DFT results

| Compound | Symmetry | Method | Formation enthalpy [eV atom⁻¹] |
|---|---|---|---|
| Nb₂Mg | I4/mmm | RPA@r²SCAN | 0.30 |